With r2SCAN meta-GGA, we obtain for Al2 Ga1 N4 Y1 (Cmmm) an average electron effective mass of 0.31 mₑ.
With GGA-PBEsol, we obtain for Ag2YGaGeO6 (C2) (at 1.5 GPa) an average electron effective mass of 0.48 mₑ.
Calculations on Ag2 Mg1 O4 Si1 (I-4) with GGA-PBEsol yield an average electron effective mass of 0.35 mₑ.
With HSE06 hybrid DFT, we obtain for Al5As3Se3 (Pmm2) (remark: doubtful) an average electron effective mass of 0.33 mₑ.
With GGA-PBEsol, we obtain for Al1 Ga1 P2 Se4 Te4 (P1) an average electron effective mass of 0.61 mₑ.
Calculations on C10H14O4Pt (P-1) with r2SCAN+D3(BJ) (remark: doubtful) yield an average electron effective mass of 2.67 mₑ.
Calculations on Mg2 O3 Sr1 (Immm) (at the lattice parameters of BaMg2O3) with HSE06 hybrid DFT yield an average electron effective mass of 0.36 mₑ.
Calculations on C4H5N3O2 (P1) (at 4 GPa) with r2SCAN+D3(BJ)-ATM (remark: doubtful) yield an average electron effective mass of 2.45 mₑ.
With WC, we obtain for CsMg2Cd2As3 (Pmmm) an average electron effective mass of 0.09 mₑ.
Calculations on C10H6Cl2N2S2 (P-1) (at 4 GPa) with r2SCAN+rVV10 yield an average electron effective mass of 0.73 mₑ.
Calculations on Cu1 S2 Y1 (C2/m) (at the lattice parameters of YCuSe2) with DFT-LDA (remark: doubtful) yield an average electron effective mass of 1.23 mₑ.
Calculations on Al6 As3 Ga1 P4 (R3m) with r2SCAN+D3(BJ) yield an average electron effective mass of 0.34 mₑ.
Calculations on Ca2SOCl2 (C2) with DFT-LDA (remark: doubtful) yield an average electron effective mass of 0.62 mₑ.
With rVV10, we obtain for C7H8P4Te (P21) an average electron effective mass of 3.08 mₑ.
Calculations on HfSi2O6 (C222) (at 5 GPa) with optB88-vdW yield an average electron effective mass of 0.55 mₑ.
Calculations on YLuTa2N4O2 (Fmm2) with GGA-PBEsol yield an average electron effective mass of 0.43 mₑ.